DFT results

compound  system  method  remark  result
O vacancy plus added H and F near the interface between amorphous SiO2 and the amorphous InGaZnO4 beneath it  3.3 Å from interface 1 on the amorphous InGaZnO4 side  HISS  one site in one model; includes a wider rearrangement of the stack; a lower structure may be missing; not checked against measurements  binding energy (positive if bound) relative to a free H atom and a free F atom (charge +2 before and after) 7.54 eV; binding energy (positive if bound) relative to a free H atom and a free F atom (Fermi level at the VBM of amorphous InGaZnO4) 7.54 eV; binding energy (positive if bound) relative to a free H atom and a free F atom (Fermi level at mid-gap of amorphous InGaZnO4) 7.54 eV
an O vacancy with added H and F near the interface of HfO2/SiO2 on Si(001)  0.1 Å into the amorphous SiO2 from interface 1, the upper (001) face of Si against SiO2  HSE06 hybrid DFT  one site in one model; not checked against measurements  binding energy (positive if bound) relative to a free H atom and a free F atom (charge 0 before and after) 7.05 eV; binding energy (positive if bound) relative to a free H atom and a free F atom (Fermi level at the VBM of Si) 7.05 eV; binding energy (positive if bound) relative to a free H atom and a free F atom (Fermi level at mid-gap of Si) 7.05 eV; binding energy (positive if bound) relative to a free H atom and a free F atom (Fermi level at the CBM of Si) 7.05 eV